Calculated properties

HISS predicts that a (1 0 0)-oriented surface of Ga₃Al₂Sb₅ (gallium aluminum antimonide) [No. 5] (14.5 Å thick) has a valence band maximum below the vacuum level of 5.3 eV.